At the LDA on r2SCAN+rVV10 geometries level, an orthorhombic (Pca2_1) Hf₀.₅Zr₀.₅O₂(001) ferroelectric capacitor with W(110) electrodes at zero bias (8 cation planes thick, ordered alloy, bcc W strained to fit the film, abrupt single-domain model, polarization counted from cubic fluorite, with Nb in place of the metal of the electrode's first plane at its top interface, at the top electrode) (remark: the same calculation in r2SCAN+rVV10 missed its lab check; includes any change in the interface's bonding) shows a change in electron barrier height on polarisation reversal (pointing away from the electrode minus towards it) of -0.06 eV.
At the LDA on r2SCAN+rVV10 geometries level, the Pt(111)/Pca2_1-Hf₀.₅Zr₀.₅O₂(111)/Pt(111) junction in short circuit (6 cation planes thick, ordered alloy, fcc Pt strained to fit the film, abrupt single-domain model, polarization counted from cubic fluorite, with Nb in place of all the outermost cations and 1/2 O added for each outermost cation at its top interface, at the bottom electrode) (remark: the same calculation in r2SCAN+rVV10 missed its lab check; an electrode reconstructed; rough, as the potential in the film isn't linear; includes any change in the interface's bonding) shows a change in electron barrier height on polarisation reversal (pointing away from the electrode minus towards it) of 0.06 eV.
At the PBEsol on r2SCAN+rVV10 geometries level, a shorted capacitor of polar (Pca21) Hf0.5Zr0.5O2 (001) between Ti-ended TiN(111) electrodes (8 cation planes thick, ordered alloy, rock-salt TiN strained to fit the film, abrupt single-domain model, polarization counted from cubic fluorite, with 1/6 O removed for each outermost cation at its top interface, at the bottom electrode) (remark: the same calculation in r2SCAN+rVV10 missed its lab check; a band edge is near the Fermi level in r2SCAN+rVV10, so carriers may spill into the film; electrons in the film probably pin an interface's barrier; includes any change in the interface's bonding) shows a change in electron barrier height on polarisation reversal (pointing away from the electrode minus towards it) of 0.37 eV.
At the PBEsol on r2SCAN+rVV10 geometries level, a shorted MIM capacitor with a wurtzite Al₀.₆₇Sc₀.₃₃N(0001) dielectric and Mo(110) electrodes (8 cation planes thick, ordered alloy with zigzag chains of the rarer cation, bcc Mo strained to fit the film, single domain, with Y in place of all the outermost cations at its top interface, at the bottom electrode) (remark: the same calculation in r2SCAN+rVV10 missed its lab check; an interface reacted; carriers spilled into the film in r2SCAN+rVV10, so barriers and fields reflect a pinned band edge, not the interface; includes any change in the interface's bonding) shows a change in electron barrier height on polarisation reversal (pointing away from the electrode minus towards it) of -0.51 eV.
According to spin-polarized r2SCAN+rVV10 on geometries relaxed without spin, a ferroelectric o-phase (Pca21) Hf₀.₅Zr₀.₅O₂ (001) layer between two grounded Ta-terminated TaN (111) contacts (8 cation planes thick, ordered alloy, rock-salt TaN strained to fit the film, abrupt single-domain model, polarization counted from cubic fluorite, with 1/2 O removed for each outermost cation at its top interface, at the bottom electrode) (remark: the same calculation in r2SCAN+rVV10 missed its lab check; an electrode reconstructed; includes any change in the interface's bonding) has a change in electron barrier height on polarisation reversal (pointing away from the electrode minus towards it) of -0.90 eV.